With DFT (r2SCAN), we obtain for rock salt magnesium monosulfide(001) surface (#225) (15.5 Å slab) an ionization potential of 5.72 eV.
Calculations on a Hg-for-In substitution in beta-tin-type indium monoantimonide (#119) (12.5% Hg-doped, under -1% (001) epitaxial strain) with DFT (PBEsol) yield a density of states N(E) averaged over approximately EF ± 0.4 eV of 0.391 states/eV per atom.
Calculations on BiSb3S6 (Cm) with rev-vdW-DF2 yield a cell length a of 6.825 angstrom, a unit-cell edge length b of 3.937 angstrom, a c of 18.55 angstrom, a volumetric mass density of 5.145 g/cc, a mean nearest-neighbour distance of 2.736 angstrom and an average bond length from S to its 3 closest atoms of 2.765 angstrom.
With PET-MAD-S 1.6+D3(BJ) (machine-learned potential), we obtain for monoclinic ordered InSe0.5S0.5 (#8) a cell volume per atom of 27.7 A^3/atom.
With DFT (PBEsol), we obtain for hexagonal diamond elemental tin(10-10) surface (d_slab = 12.0 Å, hydrogen termination) a distance between the slab's top and bottom atomic planes, not counting H of 9.196 angstrom and a d_min (non-H atoms only) of 2.811 angstrom.
Calculations on a neutral Te vacancy (next to 1 Bi and 2 Sc) in a sheet of BiScSeTe2 (vs. pure elements, 20 atoms/cell) with PET-OMAD-S (machine-learned potential) yield an energy of formation of 2.04 eV.
With DFT (PBE), we obtain for cubic Ni2AuSn(110) surface (#225) (8.6 Å slab) (remark: doubtful: it includes the strain energy of another functional's geometry) a γ_surf of 0.88 J m⁻².
With DFT (LDA), we obtain for the (110) surface of NiCuAl (Imm2) (10.5 Å film) a density of states N(E) averaged over approximately EF ± 0.2 eV of 0.486 states/eV per atom.